Computed values

r2SCAN+D3(BJ) predicts that niobium incorporated on the lithium sublattice (Nb_Li) in LiNbO3-type TaLiO3 (1 in 8) has a net spin moment of the cell of 2 μB and a largest spin moment on one atom of 0.879 μB.
r2SCAN meta-GGA predicts that Mn substituting for Si (site 2 of 3) in Ge5Si3 (space group Pm) (1 in 24) (remark: doubtful: the moment doesn't fit the electron count, so bands are partly filled on this k-mesh) has a net spin moment of the cell of 3.5 μB and a largest spin moment on one atom of 3.819 μB.
r2SCAN+rVV10 gives phosphorus incorporated on the selenium sublattice (P_Se) (3-fold site) in CdPbSe2 (space group R3m, #160) (1 in 14) a net spin moment of the cell of 1 μB and a largest spin moment on one atom of 0.415 μB.
r2SCAN meta-GGA gives palladium incorporated on the cobalt sublattice (Pd_Co) (site 1 of 2) in Co6WNb (space group P-6m2, #187) (1 in 18) (remark: doubtful) a net spin moment of the cell of 7.766 μB.
HSE06 hybrid DFT gives K substituting for Ba in BaPbSn2O6 (space group Pmm2) (1 in 4) (remark: doubtful) a net spin moment of the cell of 1 μB.
SOGGA11 predicts that yttrium incorporated on the barium sublattice (Y_Ba) (9-fold site) in Hf2Ba3O7 (space group I4/mmm, #139) (1 in 6) has a net spin moment of the cell of 1 μB and a largest spin moment on one atom of 0.219 μB.
r2SCAN meta-GGA predicts that magnesium incorporated on the scandium sublattice (Mg_Sc) in InAlGaScN4 (space group Pm, #6) (1 in 4) has a net spin moment of the cell of 1 μB and a largest spin moment on one atom of 0.171 μB.
GGA-PBEsol gives a neutral Zn vacancy in MgCdZnSe3 (space group P3m1) (54-atom cell) (remark: doubtful) a net spin moment of the cell of 0.500 μB and a largest spin moment on one atom of 0.061 μB.
DFT-LDA gives a neutral tellurium antisite on the gallium site (Te_Ga) (site 4 of 4) in Ga4TeS3 (space group P3m1, #156) (32-atom cell) a net spin moment of the cell of 0.935 μB and a largest spin moment on one atom of 0.121 μB.
GGA-PBEsol gives bromine incorporated on the oxygen sublattice (Br_O) in SrBa2SeO6 (space group Fm-3m, #225) (1 in 24) a net spin moment of the cell of 1 μB and a largest spin moment on one atom of 0.143 μB.
r2SCAN meta-GGA predicts that cobalt incorporated on the gallium sublattice (Co_Ga) in chalcopyrite GaAgTe2 (1 in 8) has a net spin moment of the cell of 2.002 μB and a largest spin moment on one atom of 1.974 μB.
EV93 predicts that a neutral magnesium-site vacancy (V_Mg) (4-fold site) in Mg3BN3 (space group P4/mmm, #123) (56-atom cell) has a net spin moment of the cell of 2.001 μB and a largest spin moment on one atom of 0.235 μB.
r2SCAN-L gives lutetium incorporated on the tantalum sublattice (Lu_Ta) in wolframite-type TaGaO4 (space group P2/c, #13) (1 in 8) a net spin moment of the cell of 2 μB and a largest spin moment on one atom of 0.512 μB.
DFT-LDA predicts that manganese incorporated on the cobalt sublattice (Mn_Co) (site 1 of 2) in NiCo4Si10 (space group I4/mmm, #139) (12.5% Mn) (remark: doubtful) has a net spin moment of the cell of 0.214 μB and a largest spin moment on one atom of 0.153 μB.
HSE06 hybrid DFT predicts that antimony incorporated on the nickel sublattice (Sb_Ni) (site 2 of 2) in T′-Ni3La4O8 (1 in 6) (remark: doubtful) has a net spin moment of the cell of 2.778 μB and a largest spin moment on one atom of 1.408 μB.
rev-vdW-DF2 gives phosphorus incorporated on the selenium sublattice (P_Se) in Ag3NO3Se (space group R3c, #161) (1 in 4) a net spin moment of the cell of 0.999 μB and a largest spin moment on one atom of 0.183 μB.
GGA-PBEsol gives a neutral arsenic-site vacancy (V_As) (site 1 of 2) in Al2Ga2PAs3 (space group Amm2, #38) (32-atom cell) (remark: doubtful) a net spin moment of the cell of 0.329 μB and a largest spin moment on one atom of 0.037 μB.
GGA-PBEsol predicts that a neutral Ga vacancy (site 3 of 4) in InGa4N5 (space group Cm) (30-atom cell) has a net spin moment of the cell of 3 μB and a largest spin moment on one atom of 0.514 μB.
DSH gives a neutral P vacancy in Al3P2Sb (space group Imm2) (54-atom cell) (remark: doubtful) a net spin moment of the cell of 1 μB.
GGA-PBEsol predicts that thallium incorporated on the lead sublattice (Tl_Pb) (3-fold site) in red lead (Pb3O4) (1 in 12) has a net spin moment of the cell of 0.993 μB and a largest spin moment on one atom of 0.127 μB.
BLYP+D3(BJ) gives a neutral gallium-site vacancy (V_Ga) (site 2 of 4) in Ga4InP5 (space group R3m, #160) (30-atom cell) (remark: doubtful: the moment doesn't fit the electron count, so bands are partly filled on this k-mesh) a net spin moment of the cell of 0.596 μB and a largest spin moment on one atom of 0.214 μB.
r2SCAN+D3(BJ) gives a neutral fluorine-site vacancy (v_F) (site 2 of 2) in VBaKF6 (space group P3m1, #156) (27-atom cell) a net spin moment of the cell of 7 μB and a largest spin moment on one atom of 2.022 μB.
r2SCAN+rVV10 gives a neutral cadmium-site vacancy (V_Cd) in CdMg3Se4 (space group P-43m, #215) (32-atom cell) a net spin moment of the cell of 2 μB and a largest spin moment on one atom of 0.240 μB.
DFT-LDA gives tellurium incorporated on the sulfur sublattice (Te_S) (site 2 of 3) in wurtz-stannite MnCu2SiS4 (1 in 16) a net spin moment of the cell of 20 μB and a largest spin moment on one atom of 4.583 μB.